Calculated properties

the reaction (CH3)2NNH2* → N(CH3)2* + NH2* on Rh(111) precovered with 9.9 CO per nm², 1.01 nm² cell / harmonic transition-state theory on rev-vdW-DF2 (remark: this method missed its lab check on clean surfaces' barriers; the surface itself rearranges; the layer rearranges into a higher form than its reference, and a lower one may exist; any barrier to entering the layer is left out; the saddle is mainly another motion than the bond's breaking; may be too fast, as any rise to the separated fragments isn't counted) / log10 of the reactive sticking probability at 300 °C, assuming no blocking by the layer -4.7
In-Zn-O in the amorphous phase (In:Zn at. ratio 1:2), Zn atom (bonded to 4 O; 3.21 Å from the defect) at interstitial H (charge -1; as a hydroxyl; nearest metals Zn at 2.5 Å, In at 2.8 Å, Zn at 2.9 Å, Zn at 3.1 Å and In at 3.1 Å) / LAK on r²SCAN geometries (remark: such values missed their lab check; a learned potential made the glass; it may ionize in a larger cell; metals trap two of the electrons, and in HSE06 such forms are almost never as stable as charge +1) / ⁶⁷Zn C_Q -24.0 MHz
α-Al2O3 (space group R-3c), Ca on Al's site next to Cl on O's site, charge 0, atom: Al with 5 O at 1.78 to 2.01 Å and 1 Cl at 2.13 Å, 2.1 Å from the defect / HSE06 ΔSCF on r²SCAN geometries (remark: such values missed their lab check, which had only other elements) / Al 2p core-level shift (CLS) referenced to the ideal bulk crystal 0.05 eV
monoclinic HfO2(001) hydroxylated to 7.6 bridging OH nm⁻², ordered monolayer of the silanetriol C12H28O3Si (O-H* + R-Si(OH)3 → O-Si(OH)2R* + H2O, R = dodecyl), 3.79 molecules per nm², 1 per cell / rev-vdW-DF2 (remark: this kind of calculation missed its lab check; such tilts were far too large; the silanes aren't cross-linked) / tilt angle of the tails relative to the surface normal 47 °